Relaxed structures from a DFT study of one Br atom on free-standing graphene with a divacancy whose 4 rim atoms each carry one H

They can include metastable forms, forms that only their symmetry keeps from distorting, and reference structures, such as a clean host or a free molecule. Many lattices were held, and may come from another functional. Learned potentials proposed many of the starting structures, and made any amorphous part.

A sheet (1 Br, 70 C and 4 H atoms, net moment 1 μB), relaxed in r2SCAN+rVV10:
75
Lattice="14.7365 0 0 -7.3683 12.7622 0 0 0 14" pbc="T T F"
H 13.708 0.144 5.285
H -6.733 11.947 5.305
C 6.749 10.245 5.593
C 7.978 10.904 5.574
C 5.493 10.971 5.586
C 5.448 12.363 5.553
C 6.745 8.843 5.801
C 4.282 10.265 5.798
C 11.67 0.338 5.883
C 5.517 8.14 5.894
C 7.978 8.145 5.913
C 4.287 8.85 5.894
C -5.545 10.278 5.898
C 3.061 10.983 5.908
C 6.755 6.022 6.043
C 5.524 6.73 6.014
C 7.982 6.728 6.01
C 3.063 8.151 6.015
C 1.833 8.863 6.044
C 9.202 8.856 5.968
C 1.832 10.278 6.009
C 3.064 12.399 5.96
C 9.212 0.348 6.068
C 9.221 1.765 6.094
C 11.691 1.757 6.132
C 7.993 2.477 6.127
C 10.462 2.467 6.129
C 7.99 3.895 6.122
C 6.76 4.605 6.116
C 9.22 4.602 6.123
C 4.297 6.027 6.108
C 9.212 6.021 6.082
C 3.067 6.736 6.108
C 10.435 6.735 6.102
C -4.308 8.153 6.074
C -1.855 8.162 6.131
C 0.605 8.158 6.119
C -3.085 8.87 6.1
C -0.625 8.869 6.125
C -3.097 10.295 6.135
C -0.628 10.287 6.125
C -4.326 11.005 6.141
C 0.605 10.99 6.082
C 0.612 12.406 6.1
C 6.754 0.356 6.151
C 6.761 1.773 6.165
C 5.534 2.485 6.227
C 5.532 3.901 6.185
C 10.449 3.894 6.161
C 4.301 4.612 6.204
C 11.671 4.61 6.184
C -3.072 6.029 6.152
C -0.619 6.037 6.229
C 1.84 6.033 6.205
C -1.848 6.743 6.168
C 0.608 6.742 6.187
C -1.855 10.998 6.164
C -1.845 12.414 6.185
C 4.302 0.364 6.289
C 4.305 1.78 6.326
C -1.838 3.908 6.288
C 3.077 3.912 6.32
C -0.614 4.619 6.327
C 1.846 4.623 6.321
C 3.082 2.497 6.421
C 12.911 2.485 6.378
C 0.618 3.919 6.422
C -4.304 12.426 6.381
C 1.872 1.79 6.645
C 0.612 2.516 6.645
C 1.914 0.398 6.713
C -0.616 1.855 6.712
H 14.096 0.827 7.051
H -6.331 12.626 7.054
Br 6.768 11.575 8.715

A sheet (1 Br, 70 C and 4 H atoms, net moment 1 μB), relaxed in r2SCAN+rVV10:
75
Lattice="14.7365 0 0 -7.3683 12.7622 0 0 0 14" pbc="T T F"
H 13.731 0.143 5.089
H -6.705 11.928 5.054
C 8.005 10.887 5.334
C 6.777 10.236 5.394
C 5.519 10.966 5.404
C 5.473 12.359 5.364
C 6.768 8.832 5.601
C 4.307 10.256 5.615
C 11.696 0.327 5.69
C 5.54 8.128 5.692
C 8 8.132 5.694
C 4.31 8.839 5.7
C 9.225 8.841 5.743
C -5.519 10.262 5.661
C 3.086 10.972 5.718
C 9.233 0.338 5.844
C 9.244 1.757 5.844
C 6.776 6.008 5.806
C 9.231 6.009 5.849
C 5.544 6.718 5.793
C 8.003 6.713 5.78
C 3.086 8.138 5.817
C 1.855 8.849 5.849
C 1.854 10.265 5.811
C 3.09 12.388 5.764
C 6.776 0.344 5.907
C 6.781 1.761 5.909
C 11.722 1.757 5.918
C 8.014 2.465 5.869
C 10.483 2.464 5.878
C 5.55 3.888 5.931
C 8.009 3.884 5.865
C 10.468 3.883 5.923
C 6.78 4.593 5.864
C 9.236 4.591 5.877
C 4.318 6.014 5.884
C 3.089 6.723 5.902
C 10.457 6.722 5.883
C -4.283 8.138 5.854
C -1.833 8.146 5.935
C 0.627 8.143 5.931
C -3.061 8.854 5.884
C -0.601 8.854 5.931
C -3.072 10.281 5.909
C -0.604 10.271 5.915
C -4.3 10.989 5.905
C -1.833 10.984 5.939
C 0.629 10.977 5.872
C -1.825 12.401 5.944
C 0.635 12.396 5.873
C 4.321 0.351 6.039
C 5.553 2.472 5.968
C 4.323 4.599 5.963
C 11.689 4.598 5.983
C -3.051 6.017 5.952
C 1.861 6.018 6.009
C -1.828 6.728 5.988
C 0.631 6.727 6.01
C 4.322 1.769 6.069
C -1.83 3.892 6.141
C 3.097 3.897 6.086
C 1.868 4.607 6.119
C -0.598 6.015 6.072
C -4.285 12.41 6.14
C 3.101 2.486 6.171
C 12.904 2.479 6.22
C -0.597 4.608 6.198
C 0.644 3.9 6.267
C 1.883 1.782 6.415
C 1.941 0.383 6.493
C 0.654 2.511 6.487
H 14.129 0.794 6.799
C -0.62 1.868 6.778
H -6.299 12.605 6.83
Br -0.859 2.055 8.946

A sheet (1 Br, 70 C and 4 H atoms, net moment 1 μB), relaxed in r2SCAN+rVV10:
75
Lattice="14.7365 0 0 -7.3683 12.7622 0 0 0 14" pbc="T T F"
Br -6.579 12.35 5.366
H 8.119 10.011 5.556
C 8.032 10.689 6.414
H 13.683 0.191 6.895
C 6.707 10.266 7.027
C -5.487 10.29 7.241
C 5.504 11.004 7.215
C 5.441 12.409 7.206
C 6.735 8.883 7.324
C 7.985 8.17 7.388
C 9.229 8.883 7.431
C 4.289 10.295 7.504
C 11.67 0.37 7.582
C 7.984 6.768 7.579
C 5.519 8.179 7.552
C 4.29 8.887 7.596
C -4.337 11.024 7.593
C 3.068 11.012 7.633
C 6.755 6.057 7.671
C 9.214 6.055 7.692
C 5.527 6.766 7.681
C 10.437 6.764 7.732
C -4.299 8.182 7.666
C 3.065 8.183 7.739
C -3.078 8.898 7.73
C -3.096 10.314 7.731
C 1.836 10.309 7.736
C 3.063 12.431 7.672
C 4.293 0.391 7.847
C 6.749 0.384 7.805
C 9.21 0.379 7.765
C 6.755 1.804 7.816
C 9.217 1.798 7.776
C 11.683 1.792 7.823
C 7.988 2.51 7.79
C 10.456 2.501 7.814
C 5.531 3.933 7.846
C 7.986 3.928 7.771
C 10.445 3.928 7.831
C 6.759 4.64 7.766
C 9.217 4.637 7.768
C -3.072 6.06 7.82
C 4.299 6.061 7.802
C 3.07 6.769 7.821
C -1.848 8.189 7.808
C 0.608 8.188 7.838
C -0.622 8.896 7.824
C 1.838 8.893 7.772
C -0.629 10.315 7.81
C -1.86 11.022 7.798
C 0.606 11.02 7.786
C -1.848 12.442 7.799
C 0.61 12.436 7.788
C -4.316 12.455 7.831
C 4.297 1.806 7.927
C 5.531 2.515 7.868
C 4.301 4.644 7.881
C 11.668 4.643 7.858
C -0.617 6.067 7.923
C 1.843 6.064 7.907
C -1.845 6.772 7.852
C 0.611 6.773 7.895
C 3.075 2.518 8.034
C 12.904 2.52 8.045
C -1.84 3.941 7.96
C 3.076 3.94 7.984
C -0.614 4.649 8
C 1.847 4.652 7.991
C 1.887 0.406 8.099
C 0.618 3.947 8.068
C 1.858 1.801 8.181
C 0.61 2.538 8.239
H -6.398 12.605 8.211
C -0.617 1.891 8.34
H 14.103 0.854 8.634

A sheet (1 Br, 70 C and 4 H atoms, net moment 1 μB), relaxed in r2SCAN+rVV10:
75
Lattice="14.7365 0 0 -7.3683 12.7622 0 0 0 14" pbc="T T F"
Br 6.059 12.456 5.279
H -0.477 1.003 7.247
H 7.891 11.804 7.25
C -0.551 1.921 7.803
C 7.941 10.855 7.76
C 12.93 2.509 8.03
C 6.737 10.214 8.028
C -5.556 10.259 8.039
C 9.212 0.348 8.091
C 11.671 0.33 8.086
C 4.298 0.369 8.146
C 6.755 0.357 8.122
C 9.229 1.763 8.134
C 11.7 1.761 8.068
C 10.469 2.467 8.143
C 0.634 2.551 8.139
C 4.27 10.242 8.098
C 5.491 10.926 8.055
C -4.329 11.002 8.136
C 3.056 10.976 8.106
C 5.471 12.312 8.146
C -1.847 12.415 8.13
C 0.611 12.407 8.112
C 3.065 12.396 8.072
C 1.873 1.82 8.205
C 4.312 1.786 8.172
C 6.767 1.773 8.156
C 3.098 2.514 8.18
C 5.543 2.486 8.188
C 8 2.475 8.174
C -1.83 3.914 8.245
C 5.539 3.899 8.238
C 7.997 3.89 8.232
C 10.456 3.891 8.225
C 7.979 8.129 8.249
C 4.283 8.834 8.194
C 6.745 8.82 8.219
C 9.199 8.848 8.221
C -3.088 8.872 8.247
C 1.831 8.864 8.233
C -3.1 10.297 8.187
C -0.631 10.29 8.197
C 1.828 10.278 8.162
C -1.859 11 8.176
C 0.6 10.991 8.151
C -4.312 12.437 8.215
C 0.624 3.946 8.313
C 3.085 3.924 8.25
C -0.611 4.635 8.309
C 1.855 4.636 8.335
C 4.31 4.615 8.269
C 6.768 4.599 8.262
C 9.226 4.596 8.259
C 11.674 4.611 8.287
C -3.07 6.03 8.329
C -0.619 6.049 8.342
C 1.842 6.042 8.346
C 4.299 6.026 8.304
C 6.76 6.013 8.297
C 9.218 6.013 8.302
C 3.07 6.736 8.311
C 5.528 6.721 8.302
C 7.987 6.715 8.295
C 10.438 6.733 8.32
C -1.849 6.75 8.329
C 0.609 6.751 8.34
C 3.058 8.146 8.251
C 5.515 8.128 8.261
C -4.306 8.152 8.286
C -1.857 8.168 8.286
C 0.602 8.165 8.286
C -0.628 8.873 8.258
C 1.895 0.447 8.382
H 13.751 0.011 8.474
H -6.38 12.741 8.721

A sheet (70 C and 4 H atoms), relaxed in r2SCAN+rVV10:
74
Lattice="14.7365 0 0 -7.3683 12.7622 0 0 0 14" pbc="T T F"
H 13.702 0.143 6.132
H -6.729 11.938 6.131
C 7.984 10.897 6.411
C 5.444 12.363 6.412
C 6.758 10.247 6.467
C 5.494 10.977 6.467
C 11.668 0.341 6.749
C 6.748 8.842 6.692
C -5.54 10.276 6.748
C 4.283 10.266 6.692
C 5.521 8.14 6.79
C 7.979 8.144 6.79
C 4.288 8.852 6.79
C 9.206 8.854 6.832
C 3.062 10.983 6.79
C 3.064 12.4 6.832
C 9.211 0.35 6.939
C 6.758 6.021 6.929
C 5.526 6.731 6.906
C 7.983 6.725 6.89
C -4.303 8.153 6.939
C 3.065 8.152 6.906
C 1.834 8.864 6.928
C 1.831 10.277 6.89
C 6.756 0.356 7.026
C 6.762 1.774 7.042
C 9.221 1.765 6.964
C 11.689 1.76 7.001
C 7.993 2.477 7.001
C 10.463 2.468 7
C 7.989 3.896 7
C 10.45 3.894 7.037
C 6.762 4.604 7
C 9.22 4.602 6.999
C -3.071 6.03 7.026
C 4.297 6.027 7
C 9.213 6.02 6.958
C -1.846 6.743 7.042
C 3.07 6.736 7
C 10.438 6.734 6.974
C -1.853 8.161 7.001
C 0.605 8.159 7
C -3.083 8.869 6.963
C -0.622 8.868 7
C -3.096 10.296 6.999
C -0.626 10.287 6.998
C -4.322 11.003 6.999
C -1.853 10.998 7.035
C 0.606 10.99 6.957
C 0.611 12.407 6.974
C 5.536 2.486 7.109
C 5.533 3.899 7.071
C 4.302 4.612 7.093
C 11.67 4.61 7.061
C -0.616 6.038 7.11
C 1.841 6.032 7.093
C 0.609 6.742 7.071
C -1.844 12.413 7.06
C 4.303 0.363 7.167
C 4.305 1.78 7.209
C -1.838 3.909 7.168
C 3.079 3.911 7.21
C -0.612 4.619 7.21
C 1.846 4.623 7.21
C 3.085 2.497 7.308
C 12.907 2.487 7.252
C 0.619 3.921 7.308
C -4.301 12.422 7.25
C 1.873 1.787 7.533
C 0.609 2.516 7.533
C 1.923 0.4 7.588
C -0.616 1.866 7.589
H 14.096 0.825 7.869
H -6.335 12.62 7.867
